Sc4RhAg2In [R-3m] was studied in DFT (r2SCAN), where its colour CIELAB (L*) equals 71, its colour CIELAB (a*) equals 3, its colour CIELAB (b*) equals 2 and its colour CIELAB (C*) equals 4.
Y2Sn3 [P4/m] was studied in DFT (r2SCAN), where its volume equals 26.5 Å³/atom.